DFT results

With transition-state theory on HSE06-D3(BJ)//r2SCAN+rVV10, we obtain for the reaction Ru(PhEt)(Et-chd·H)* + H2 → RuH(PhEt)(Et-chd·H)* + H* (with that H on an atom that held the fragment) on a-SiO2 with 4.1 OH groups per nm² after chemisorption of Ru(PhEt)(Et-chd) at a surface O-H site to form O-Ru(PhEt)(Et-chd·H)* (1.45 nm² cell, gas at 10 Pa) (remark: not checked against measurements; a lower path may exist; one patch of a glass that a learned potential made; other bonds change too; the precursor's own reaction is doubtful; the saddle may be that of another motion; the slab has a lower form; with estimated vibrations) a decadic logarithm of the rate coefficient in s⁻¹ for reaction out of the adsorbed state at 250 °C of 5.8.